SnPa2O6 (P-1, No. 2) by r²SCAN+rVV10 → D_calc 8.71 g cm⁻³, energy above the convex hull of competing phases 51 meV atom⁻¹, cohesive energy 7.11 eV atom⁻¹
RhRbS2 (R-3m, No. 166), elements: metals by r²SCAN+rVV10 → formation energy of the most stable exchange antisite pair 5.99 eV
TiRu3Al2 (P-3m1), (11-20) surface by DFT (r2SCAN) (remark: on (11−20), with the saddle 0.34 eV below the gas) → kinetic barrier to dissociative adsorption of N2 gas with the r2SCAN meta-GGA 0.00 eV
Zr2LiN3 (Immm, No. 71) by DFT (r2SCAN) → total magnetic moment per atom 0.00 Bohr magnetons per atom
GaErO3 (P63cm, No. 185) by DFT (r2SCAN) → D_calc 7.87 g cm⁻³, energy above the convex hull of competing phases 20 meV atom⁻¹
Cu3LiSiTe4 (P-43m, No. 215) by DFT (PBEsol) → volume per atom 23.4 Å³ per atom
LaBi8Fe7B16O48 (P-1, No. 2) by r²SCAN+U → formation enthalpy -2.20 eV atom⁻¹
BiInF6 (R-3) by r²SCAN+rVV10 → formation enthalpy -2.68 eV atom⁻¹